Calculated properties

WC gives Ca3GaO (Pm-3m) (-0.8% biaxial strain in the (001) plane) a D(E) averaged from about 0.2 eV below to about 0.2 eV above EF of 0.729 states/eV per atom. HSE06 predicts that scandium hafnium nitride (Sc2HfN3) (P-3m1) has a D(E) averaged from about 0.2 eV below to about 0.2 eV above EF of 0.143 states/eV per atom, a Hill shear modulus of 184.2 GPa, a VRH-averaged elastic modulus E of 438.7 GPa, an elastic constant C11 of 486.8 GPa, an elastic constant C12 of 113.2 GPa and an elastic constant C13 of 112.4 GPa. PET-MAD-S 1.6 (machine-learned potential) gives CaCo2Si2 (I4/mmm) (-1.2% biaxial strain in the (001) plane) a lowest zone-center optical phonon frequency (negative if imaginary) of 219.2 1/cm. rVV10 gives calcium tin bromide (CaSn2Br6) (R-3m) an electron effective mass of 0.40 m_e. HISS+SOC predicts that InGa3Al2P6 (Cm) has a volume per atom of 20.9 Å³/atom. PBEsol predicts that PtRbO6I (P312) (constrained to the KPtO6I lattice) has a lowest zone-center optical phonon frequency (negative if imaginary) of 89.23 1/cm, a mean high-frequency relative permittivity of 4.322, a mean long-wavelength refractive index of 2.079 and a birefringence Δn (ne − no) of -0.619. PBEsol gives hafnium zirconium tungsten nitride (HfZr2WN4) (P2/m) a heat of formation of -1.46 eV per atom. PET-OMat-S (machine-learned potential) gives yttrium zirconium oxide (YZr4O9) (P1) (pressure: 7.5 GPa) a volume per atom of 12.0 Å³/atom. r2SCAN+D3(BJ) predicts that LaBiO2I2 (P4mm) (remark: without LO-TO splitting) has a highest Γ-point phonon frequency of 454 1/cm. PBEsol predicts that Co4NiPtGa6 intermetallic (I4/mmm) (remark: without LO-TO splitting) has a highest Γ-point phonon frequency of 284 1/cm. r2SCAN gives rhombohedral AlLaO3 (R-3c) (-1.2% axial strain in the [1-100] direction) an average strain perpendicular to the loading direction of 0.352 %. PBEsol predicts that Pt2CoNi intermetallic (C2/m) has a Hill-averaged Poisson ratio of 0.298, a longitudinal acoustic velocity (polycrystalline average) of 5.060 km s⁻¹, an aggregate shear-wave velocity VS of 2.716 km s⁻¹ and a ΘD (elastic) of 383.6 K.